Calculated properties

HSE06 hybrid DFT gives Ge on Ga's site next to a vacancy of N in wurtzite GaN (P63mc) (charge +1, spin 1/2, about C3v symmetry, nucleus: Ga with 4 N at 1.94 to 1.95 Å, 5.2 Å from the atom with the most spin) a quadrupole coupling eQVzz/h of ⁶⁹Ga of -1.22 MHz, a field-gradient asymmetry η of 0.00, a net spin on the atom (in its Voronoi cell) of 0.005 electrons, a net s spin on the atom (in its PAW sphere) of -0.001 electrons and a net p spin on the atom (in its PAW sphere) of -0.002 electrons.